According to r2SCAN + Landauer transport, interstitial O at the asymmetric 77° grain boundary (9 -5 -4 -3)/(-3 8 -5 -7) in hcp Ru (site ranked 85 of 116 from the most stable by a learned potential, 1.09 solute atoms per nm²) (remark: this method missed its lab check on pure metals' clean boundaries; may depend on the cell's size) has an impurity-induced excess boundary resistance (resistance × area) of 0.129 fΩ m², a specific resistance (resistance × area) of 0.833 fΩ m², an average electron reflection coefficient, incident from the (9 -5 -4 -3) grain of 55.3 %, an average electron reflection coefficient, incident from the (-3 8 -5 -7) grain of 58.7 % and a Landauer G/A of 0.6846 ×10¹⁵ S/m².
At the r2SCAN ΔSCF level, an In atom (neighbours O at 2.06, 2.11, 2.14, 2.17 and 2.20 Å; nearest metal Zn at 2.99 Å; 2.36 Å from the defect) at an O vacancy (charge +2; the missing O was bonded to 3 In and 2 Zn; nearest metals Zn at 2.2 Å, In at 2.4 Å, In at 2.4 Å, Zn at 2.4 Å and In at 2.6 Å) in amorphous indium-zinc oxide (1:2 In:Zn) (remark: not checked against measurements; a learned potential made the glass; without the cell's charged background, about 0.2 eV higher per unit of positive charge) shows a core-electron binding energy shift ΔCEBE of In 3d from the In mean in the defect-free film of 0.20 eV.
According to r2SCAN+rVV10, a cluster of 4 W atoms on a WS<sub>2</sub> monolayer (lowest-energy flat-lying configuration) has a closest W···W contact within the cluster of 2.32 angstrom, a d<sub>min</sub>(S_surf) of 2.39 angstrom, a sum of the Bader charges of the cluster atoms of 1.04 e, a net spin magnetization of the cluster by Hirshfeld partitioning of 1.2 μ_B and a cluster/support interaction energy with the isolated cluster kept at its adsorbed geometry (positive for attraction) of 3.41 eV.
According to RPBE, a W self-adatom on W(110) with 25 at.% In in the outermost layer (remark: not checked against measurements; the adatom is metastable, as it's lower once it enters or rearranges the surface; the added element's arrangement is assumed) has an E<sub>a</sub> for hopping along the fast-diffusion direction of 2.546 eV and an activation barrier for atomic exchange between the adatom and the surface layer of 2.301 eV.
At the PBEsol on r2SCAN+rVV10 geometries level, anatase TiO2 with 1 Al for Ti and 1 interstitial Li in 16 formula units (lowest arrangement found, stress-free, space group C2, the ideal anatase cell's axes a ≤ b) (remark: this method missed its lab check) shows an ε<sub>∞</sub> along a of 6.56, a high-frequency relative permittivity ε<sub>∞</sub> in the b direction of 6.56 and a c-axis electronic dielectric constant of 6.02.
At the r2SCAN level, Pd<sub>2</sub>Y<sub>3</sub>Si<sub>3</sub> in Cmcm (relaxed using the r2SCAN functional, a the shortest axis and c the longest) shows an a-axis ρ₀λ figure of merit in the constant-mean-free-path approximation of 25.1 ×10⁻¹⁶ Ω m², a resistivity–mean free path product for transport along b, constant-λ approximation of 25.2 ×10⁻¹⁶ Ω m², a product of bulk resistivity and electron mean free path for current along c, with constant mean free path of 79.5 ×10⁻¹⁶ Ω m² and a product of bulk resistivity and electron mean free path ρ<sub>0λ</sub> (constant λ, conductivity averaged over directions) of 32.6 ×10⁻¹⁶ Ω m².
At the CCSD(T)//ωB97X-D3(BJ) level, the gas-phase ion-pair formation e⁻ + GaCl2(NH2) → GaCl2⁺ + NH2⁻ + e⁻ (remark: not checked against measurements) shows a 0 K thermochemical threshold energy of 11.18 eV.
At the RPBE + transition-state theory with r2SCAN vibrations level, MoAl<sub>5</sub> in R-3c (0.2 atomic percent excess aluminum) (remark: the same calculation in r2SCAN missed its lab check on diffusion in compounds; a lower path may exist) shows an Arrhenius activation energy of the basal-plane mass-transport diffusion coefficient of Mo (not the tracer coefficient) at 300 °C of 3.82 eV, a base-10 logarithm of the in-plane (basal) diffusion coefficient of Mo for net transport rather than tracer motion, in cm²/s, at 100 °C of -54.3, a base-10 logarithm of the in-plane (basal) diffusion coefficient of Mo for net transport rather than tracer motion, in cm²/s, at 300 °C of -36.4 and a base-10 logarithm of the in-plane (basal) diffusion coefficient of Mo for net transport rather than tracer motion, in cm²/s, at 400 °C of -31.4.